We ran DFT (LDA) on FSbSn (P-6m2) (8 GPa) and found that its calculated bandgap is 0.00 eV. When HfGeO4 (P-4m2) (at 16 GPa) is calculated with DFT (LDA), the calculated bandgap is 1.15 eV. We ran HSE06@PBE on Ge₂HfN₈Si₃ (Cm) and found that its calculated bandgap is 2.87 eV. We ran HSE06+D3(BJ) on C₂SiTi (R3m) (-0.8% [0001] uniaxial strain) and found that its calculated bandgap is 2.08 eV. When Hg₂S₆TeZn₅ (R3m) (+2% isotropic strain within the (0001) plane) is calculated with hybrid DFT (HSE06), the calculated bandgap is 0.62 eV. When Si₂Tc₂Th (I4/mmm) (+0.8% isotropic strain within the (001) plane) is calculated with optB86b-vdW, the calculated bandgap is 0.00 eV. We ran DFT (LDA) on ClO₄Tl (F-43m) (-1.5% isotropic strain within the (001) plane) and found that its calculated bandgap is 4.36 eV. We ran WC on Ge₂NbSi₂Ta (Cm) and found that its calculated bandgap is 0.00 eV.